First-principles data

At the PET-OMat-S (machine-learned potential) level, Cu4NH in P-43m (under biaxial strain of -2.4% in the (001) plane) shows a frequency of the lowest Γ-point optical mode (negative values denote imaginary frequencies) of 70.72 cm^-1. At the SevenNet-0+D3(BJ) (machine-learned potential) level, MgInAlO4 in Imma shows a bulk modulus B_0 of 154 GPa. According to SevenNet-l3i5+D3(BJ) (machine-learned potential), Cd3Se2Te in Cmc21 (under biaxial strain of -1% in the (010) plane) has an energy relative to the unstrained structure of 1.319 meV per atom and a direction-averaged in-plane stress σ_ip (positive for tension) of -0.691 GPa. According to DFT (PBE), TaAl5 in P6322 has a formation energy of -0.16 eV atom⁻¹.